First-principles data

At the r2SCAN on rescaled PBEsol geometries level, a free-standing 1.2 nm thick (111) film of Ni (Fm-3m) (6 atomic layers, 300 K, current along [10-1]) (remark: not checked against measurements) shows a ballistic conductance per unit width of 23.3 G₀/nm, a Sharvin conductance per unit area of 1.50 ×10¹⁵ S/m², a ballistic conductance per unit area relative to bulk of 0.884, a conductivity relative to bulk at the same constant relaxation time of 0.913 and a relative contribution of the majority spin channel to the total ballistic conductance of 38 %.

At the PBEsol on rescaled r2SCAN geometries level, a free-standing 0.49 nm thick (100) film of PtAl2 (Fm-3m) (3 atomic layers, both faces Al-terminated, 300 K, current along [001]) (remark: not checked against measurements) shows a ballistic Landauer conductance per unit width at μ − E_F = -0.2 eV of 4.85 G₀/nm, a ballistic Landauer conductance per unit width at μ − E_F = -0.1 eV of 4.87 G₀/nm, a ballistic Landauer conductance per unit width at μ − E_F = +0.1 eV of 4.70 G₀/nm and a ballistic Landauer conductance per unit width at μ − E_F = +0.2 eV of 4.81 G₀/nm.